Computed values

formula  symmetry  system  theory  remark  result
bare Ti(0001) surface  -  surface Ti atom (bonded to 9 Ti, and to O of the adsorbate; level with the adsorbate-free surface's top heavy atom; one of 3 alike) beside reacted acetic acid (split into C2H3O (on Ti) and OH (on Ti)), coverage 0.84 per nm²  r2SCAN on r2SCAN+rVV10 geometries  other products may be lower  ground-state partial charge on Ti from Bader analysis 0.10 e; q$_{Bader}$(Ti) with the core hole (hole charge included) -0.53 e; highest minus lowest initial-state Ti 2p3/2 core-level shift (CLS) among like atoms 0.10 eV
amorphous In-Zn oxide (In:Zn = 5:1)  -  O atom (neighbours Zn at 1.95 Å (which has 5 O), Zn at 2.04 Å (5 O), In at 2.18 Å (5 O), In at 2.24 Å (6 O)), defect-free, quenched sample 5, rearranged to a lower form, 1 eV broadening, energy scale calibrated to ZnO's measured peak  r2SCAN with half a core hole  not checked against measurements; a learned potential made the glass  O K-edge absorption intensity at the top of peak 1 of 3 (as a cross section) 1.31 Mb; oxygen K-edge photoabsorption cross section at peak 2 of 3 1.11 Mb; σ$_{abs}$ at the 3rd of 3 O K-edge peaks 0.41 Mb
monoclinic HfO$_{2}$  -  fluorine dopant on an oxygen site complexed with a zirconium dopant on a hafnium site, charge 0, spin 1/2, on the O site with 3 Hf at a mean 2.08 Å, about C1 symmetry, nucleus: Hf with 7 O at 2.03 to 2.25 Å, 3.37 Å from the atom with the most spin  DD-PBE0 on HSE06 geometries  hardly checked against measurements for such a metal; the isotropic part lacks core polarization  ¹⁷⁷Hf isotropic hyperfine parameter a$_{iso}$ -5.05 MHz; ¹⁷⁷Hf anisotropic hyperfine parameter b (A∥ = a + 2b) 0.61 MHz
amorphous Ga-Zn-O with Ga:Zn = 5:1  -  O atom (bonded to 3 Ga; 3.24 Å from the defect) at an O vacancy (charge 0; the missing O was bonded to 3 Ga; nearest metals Ga at 1.5 Å, Ga at 1.6 Å, Ga at 2.1 Å, Ga at 3.6 Å and Ga at 3.7 Å)  r2SCAN  such values missed their lab check; a learned potential made the glass  ¹⁷O NMR quadrupolar coupling parameter C_Q 5.51 MHz; η (EFG) 0.36
Nb in place of one Ru atom 2.1 Å below the Al/Ru-terminated RuAl(110) surface  -  -  rev-vdW-DF2  -  vertical position of Nb above the clean surface's outermost atoms -1.74 Å; Nb offset from the lattice site 0.37 Å; shortest Nb–Ru distance 2.47 Å; shortest Nb–Al distance 2.75 Å; net charge on niobium (Bader partitioning) 0.72 e; largest host-lattice atomic displacement u$_{max}$ 0.50 Å
amorphous In-Ga-O with In:Ga = 1:2  -  O atom (bonded to 3 Ga; 2.68 Å from the defect) at an O vacancy (charge 0; the missing O was bonded to 1 In and 2 Ga; nearest metals In at 1.6 Å, Ga at 1.7 Å, Ga at 2.4 Å, Ga at 3.2 Å and Ga at 3.7 Å)  LAK on r2SCAN geometries  such values missed their lab check; a learned potential made the glass  ¹⁷O NMR quadrupolar coupling parameter C_Q 4.07 MHz
rutile TiO2  P42/mnm  Re on Ti's site, charge 0, spin 3/2, about D2h symmetry, nucleus: O with 3 Ti at 1.92 to 2.00 Å, 4.62 Å from the atom with the most spin, mean of 4 alike  r2SCAN on HSE06 geometries  the sign means little, as η is near 1  nuclear quadrupole coupling constant of ¹⁷O -1.38 MHz
amorphous InGaZnO$_{4}$ quenched at 270 K/ps  -  O atom (neighbours Ga at 1.82 Å (which has 4 O), Ga at 1.94 Å (5 O), Zn at 1.99 Å (4 O)), defect-free, quenched sample 8, 1 eV broadening, energy scale calibrated to ZnO's measured peak  r2SCAN with half a core hole  not checked against measurements; a learned potential made the glass  O K-edge absorption intensity at the top of peak 1 of 4 (as a cross section) 1.17 Mb; oxygen K-edge photoabsorption cross section at peak 2 of 4 0.79 Mb; σ$_{abs}$ at the 3rd of 4 O K-edge peaks 0.68 Mb; O K-edge absorption cross section at the 4th of 4 peaks 0.83 Mb
porous OSG low-k dielectric (SiCOH) with Si:CH3 = 3:2 (represented by Si$_{27}$C$_{18}$O$_{45}$H$_{54}$)  -  reaction Si-CH3 + HBr → Si-Br + CH4 of one molecule with one Si-CH3 bond, at one 1.84 Å bond picked for a low transition state, with the attacked Si bonded to 3 O and 1 C, and the leaving C to 3 H and 1 Si at angles of 111°, 111° and 111° to the bond  r2SCAN+rVV10  the glass is a bond-switching model  calculated E$_{LUMO}$ − E$_{HOMO}$ at Γ for the starting cell without the molecule 6.24 eV; calculated reactant-state energy gap of the cell at the Gamma point (molecule alongside) 5.87 eV; calculated E$_{LUMO}$ − E$_{HOMO}$ at Γ for the TS cell 3.92 eV; calculated zone-center band gap of the reacted supercell 6.12 eV
am-In$_{2}$O$_{3}$  -  O atom (bonded to 4 In; 3.93 Å from the defect) at interstitial H (charge -1; as H on metal; nearest metals In at 2.1 Å, In at 2.2 Å, In at 2.4 Å, In at 2.5 Å and In at 3.2 Å)  r2SCAN  such values missed their lab check; a learned potential made the glass; usually not the lowest form at this charge; includes a lasting rearrangement of the glass; the sign means little, as η is near 1  ¹⁷O NMR quadrupolar coupling parameter C_Q -2.39 MHz; η (EFG) 0.93
Mn substitution for Mo at the (114)[1$\bar{1}$0] symmetric tilt GB in C11b-type MoSi$_{2}$  -  one solute atom per 0.81 nm²  r2SCAN  not checked against measurements; the host has moments that may be an artifact; the fracture surfaces are metastable  change in ideal work of separation per segregant atom, Rice-Wang thermodynamic model, segregant at its most favourable site on either fracture surface (negative if embrittling) -0.90 eV; work of separation with solute minus that without, per area (solute at the most stable site of either fracture surface) -0.18 J/m²; fracture-surface segregation energy, lowest over the sites of both surfaces, relative to substitutional solute in bulk MoSi$_{2}$ (negative = attractive) -1.74 eV
interstitial H near the interface of SiO2 on Si0.75Ge0.25(001) strained to Si  -  1.0 Å into the amorphous SiO2 from interface 2, bonded to 1 O at charge +1, bonded to 1 Si at charge -1, Fermi level at the VBM of Si0.75Ge0.25, against H2 molecules  r2SCAN  one site in one model; its rebonding leaves an atom further out short of a bond; not checked against measurements  defect formation energy in charge state 0 1.21 eV
wurtzite AlN  P6$_{3}$mc  boron dopant on an aluminum site complexed with an interstitial hydrogen atom, charge 0, spin 1/2, about Cs symmetry, nucleus: B with 3 N at 1.60 Å and 2 Al at 2.45 to 2.46 Å, part of the defect and with the most spin  r2SCAN on HSE06 geometries  this charge is never the stable one  ¹¹B quadrupolar coupling constant C$_{Q}$ -0.42 MHz; spin-up minus spin-down electron count in the atom's Voronoi cell 0.499 electrons
Mn at the Mo(110)/TiN(111) coincidence interface with N-terminated TiN  -  one solute atom per 0.98 nm², matched at 14:13 surface cells, rotated by 0.8°, TiN strained by 0.2% and -2.7%  RPBE  the same calculation in r2SCAN missed its lab check; an idealized interface, with no sites tried inside the TiN; the fracture surfaces are metastable  Rice-Wang change in work of separation per solute atom, solute on the TiN fracture surface (negative if embrittling) -1.47 eV
amorphous indium gallium zinc oxide with an atomic ratio of In:Ga:Zn = 1:4:1  -  O atom (neighbours Ga at 1.79 Å (which has 4 O), Ga at 1.88 Å (5 O), Ga at 2.21 Å (5 O); 3.57 Å from the defect) at an O vacancy (charge +2; the missing O was bonded to 1 In, 2 Ga and 1 Zn; nearest metals In at 2.4 Å, Ga at 2.5 Å, Zn at 2.7 Å, Ga at 2.8 Å and Zn at 3.2 Å), 1 eV broadening, energy scale calibrated to ZnO's measured peak  LAK with a full core hole on r2SCAN geometries  such values missed their lab check; a learned potential made the glass; includes a lasting rearrangement of the glass  O K-edge XANES onset energy at σ = 0.25 Mb 531.87 eV; O K-edge XAS intensity-weighted average energy (IWAE, 528–548 eV) 538.76 eV; location of the 1st of 3 maxima in the O K-edge absorption cross-section 534.0 eV; O K-edge absorption peak energy (2nd of 3 peaks) 538.5 eV; oxygen K-edge NEXAFS peak position (3rd peak out of 3) 542.8 eV
hcp-Ru (21$\bar{3}$1) twin boundary (solute: Mg)  -  1.07 solute atoms per nm²  RPBE  the same calculation in r2SCAN missed its lab check  segregation energy at the most stable site, relative to the most stable site in bulk Ru (negative = bound) -0.82 eV
amorphous In-Ga-O with In:Ga = 3:1  -  O atom (bonded to 4 In at 2.12 to 2.26 Å), defect-free, quenched sample 8  r2SCAN with semicore states  such values missed their lab check; a learned potential made the glass  ¹⁷O NMR quadrupolar coupling parameter C_Q 2.25 MHz
monoclinic ZrO$_{2}$  -  tantalum dopant on a zirconium site complexed with the oxygen vacancy, charge +1, on the O site with 4 Zr at 2.15 to 2.27 Å, atom: O with 1 Ta at 1.94 Å and 2 Zr at 2.15 to 2.18 Å, 1.9 Å from the defect  HSE06 ΔSCF on r2SCAN geometries  such values missed their lab check  oxygen 1s core-electron binding energy minus its value at the same site in the defect-free lattice 0.60 eV; O 1s binding energy minus its site-averaged value in the defect-free lattice 0.35 eV
4H-SiC  P63mc  interstitial N, 4H polytype, charge -1, no free-carrier scattering, 1e20 defects/cm³, averaged over directions  HSE06 (partly with r2SCAN force constants) + T-matrix and Boltzmann transport  the same calculation in r2SCAN missed its lab check on dopants that give free carriers; the defect's scattering is probably a little low; from a small supercell, whose images affect the defect strongly  thermal conductivity (lattice part, 200 K) 271 W/m-K; thermal conductivity (lattice part, 400 K) 138 W/m-K; thermal conductivity (lattice part, 600 K) 97.3 W/m-K
GaF3(01-12) with one added GaF3 unit  -  reaction Ga* + 3 F* + 2 HCOOH(g) → GaF(HCOO)2(g) + 2 HF(g) at the added Ga atom (originally bonded to 6 F), 2.01 nm² cell  RPBE//r2SCAN+rVV10  r2SCAN+rVV10 missed its lab check on which materials etch  overall reaction energy per atom removed 0.73 eV
gas-phase ligand exchange between TiF$_{4}$ and GeH$_{4}$ to form TiHF$_{3}$ and GeH$_{3}$F  -  -  transition-state theory with Eckart tunneling on r2SCAN-D4//ωB97X-D3(BJ)  not checked against measurements  log₁₀[k$_{∞}$(100 °C)/(cm³ molec⁻¹ s⁻¹)] -31.5; log₁₀[k$_{∞}$(200 °C)/(cm³ molec⁻¹ s⁻¹)] -27.4; log₁₀[k$_{∞}$(300 °C)/(cm³ molec⁻¹ s⁻¹)] -24.7; log₁₀[k$_{∞}$(400 °C)/(cm³ molec⁻¹ s⁻¹)] -22.8
ZrSiO$_{4}$ in non-crystalline form  -  one H2O molecule, at one cell's bottleneck, in a ring of 2 Zr, 4 Si and 6 O atoms, centred 2.05 Å from the nearest atom of the undisturbed glass, closest contact H to O 1.90 Å  transition-state theory on r2SCAN+rVV10  not checked against measurements; a learned potential made the glass; bonds of the glass change; for the intact gas, which may also react with the glass; one of the path's saddles is unconfirmed, so the barrier may be too low; a lower path may be missing; uncertain by an order of magnitude or more; a real film may be far more permeable  base-10 logarithm of the gas permeability of that cell in mol/(m·s·Pa) at 200 °C in the dilute limit -19.5; base-10 logarithm of the gas permeability of that cell in mol/(m·s·Pa) at 400 °C in the dilute limit -18.3; base-10 logarithm of the gas permeability of that cell in mol/(m·s·Pa) at 900 °C in the dilute limit -16.9
CH$_{3}$C(CH$_{2}$)N* → CH$_{2}$C(CH$_{2}$)N* + H* step on a NiAl(100) slab  -  -  non-spin-polarized r2SCAN+rVV10//rev-vdW-DF2 in VASP  the same calculation in rev-vdW-DF2 missed its lab check; these minima needn't be the lowest  E$_{TS}$ − E$_{min}$, with min the local minimum just before the transition state 1.000 eV; reverse barrier from the local minimum just after the transition state 0.162 eV
an O vacancy near the interface of amorphous SiO2 on amorphous InGaZnO4  -  0.7 Å into the amorphous InGaZnO4 from interface 2  HSE06  one site in one model; one charge is only metastable; this method missed its lab check  defect level (0/-1) above E$_{V}$ of a-InGaZnO$_{4}$ 4.38 eV